Computed values

AuCd [P-6m2], (11-20)-oriented surface, 10.6 Å slab by PBE+D3 → density of states within about 0.2 eV of the Fermi level 0.332 states/eV per atom
ordered Hf0.5Ti0.5N [P4/mmm], (110)-oriented surface, 6.5 Å slab by DFT-LDA → surface energy 1.76 J/m²
GaTaC2 [R3m], (11-20)-oriented surface, 8.6 Å slab by PBE0@PBE → electron affinity 3.06 eV
Zr [Fm-3m], (111) surface, 12.9 Å film by GGA-PBE → surface energy 1.50 J/m² [measured: Zr (α (hcp), P63/mmc): mean surface energy 1.9 J/m²]
ordered Sn0.2Ge0.8S0.2Te0.8 [Cm], neutral Vac_Ge center (site 1 of 4), 30-atom supercell, referenced to the pure elements by LAK (remark: doubtful: it includes the strain energy of another functional's geometry) → formation energy 0.21 eV
KHS [P2_1/m], (100)-oriented surface, 8.4 Å slab by HSE → calculated smallest direct gap 3.991 eV
SrGa2H2 [P-3m1], (11-20) surface, 6.7 Å film by MS2 (remark: doubtful) → density of states within about 0.2 eV of the Fermi level 0.483 states/eV per atom
MnSiN2 [Pna2_1] by GGA-PBE → largest spin moment on one atom 4.025 μB
Bi3Te2Se [P3m1], neutral Vac_Bi center (site 3 of 6), 36-atom supercell, referenced to the pure elements by PBE+D4 (remark: doubtful: it includes the strain energy of another functional's geometry) → formation energy 2.17 eV
Co2ZnSn [P4/mmm] by PW91 → density of states within about 0.2 eV of the Fermi level 0.594 states/eV per atom, mean Fermi velocity 2.955 10⁵ m/s, spin polarisation near the Fermi level 17.78 %, largest spin moment on one atom 0.258 μB
cubic Laves phase Au2Pb, Al_Pb center, 1-in-8 replacement by r²SCAN → lattice constant a 8.004 Å, mean distance from the doped site to its 16 nearest neighbours 3.306 Å, change in volume per atom -1.508 %
TiNbGe2 [Cmmm], (010)-oriented surface, 4.7 Å slab by PW91 → density of states within about 0.2 eV of the Fermi level 0.692 states/eV per atom